DFT results

Task: estimate the r2SCAN+SOC result for ordered Sc₀.₄Ga₀.₆N (Imm2).
Answer: mean electron mass 0.82 m_e

Q: What does r2SCAN+D3(BJ) give for BaPtWO₆ (P312) (remark: doubtful)?
A: The mean electron mass is 2.33 m_e.

Task: estimate the r²SCAN result for Pb₃SSe₂ (C2/c) (remark: doubtful).
Answer: mean electron mass 0.16 m_e

Task: estimate the r²SCAN result for NaTlFe2S4 (C2) (remark: doubtful: it relaxed to a cell whose proportions differ from the given one's by over 8%).
Answer: mean electron mass 2.67 m_e